When PbHgSTe (space group Pmm2, no. 25) (on the lattice of CdHgSTe) is calculated with HSE06, the theoretical lowest direct bandgap is 1.355 eV.
We ran mBJ on SrYAgSe3 (space group Cmcm) and found that its theoretical lowest direct bandgap is 2.156 eV.
We ran r2SCAN on BaO$_{2}$ (space group Cmcm, no. 63) and found that its theoretical lowest direct bandgap is 3.135 eV.
We ran PBEsol on MgTiN2 (space group R-3m) and found that its theoretical lowest direct bandgap is 1.458 eV.
Experimentally, unstrained TiO2 (anatase, I41/amd) has a smallest direct gap of 3.5 eV. We ran LDA (VWN) on TiO2 (space group Pmn21) (on the lattice of HfO2) and found that its theoretical lowest direct bandgap is 2.047 eV.
We ran B3LYP on SrGeTeO$_{6}$ (space group P312, no. 149) (on the lattice of SrSnTeO6) and found that its theoretical lowest direct bandgap is 4.418 eV.
When BaHfSb2O8 (space group C2/m) (on the lattice of BaHfAs2O8) is calculated with evGW@r²SCAN, the theoretical lowest direct bandgap is 5.309 eV.
We ran B3LYP on InGa$_{5}$P$_{5}$As (space group P3m1, no. 156) and found that its theoretical lowest direct bandgap is 2.049 eV.
We ran AK13 on Bi4Sr4Rb3K (space group I4mm, No. 107) (biaxial ε∥ = +2.4%, (001) plane) and found that its theoretical lowest direct bandgap is 2.599 eV.
We ran PBEsol on NaSrInF6 (space group P312) (on the lattice of NaSrGaF6) (remark: doubtful: two programs disagree under PBEsol) and found that its theoretical lowest direct bandgap is 5.888 eV.
When LaAlPAs (space group Cm, no. 8) is calculated with GW (G0W0 from r²SCAN), the theoretical lowest direct bandgap is 0.617 eV.
We ran PBEsol on Ba$_{3}$Ti$_{2}$O$_{7}$ (space group Fmm2, no. 42) (-1.5% uniaxial strain along [010]) and found that its theoretical lowest direct bandgap is 2.438 eV.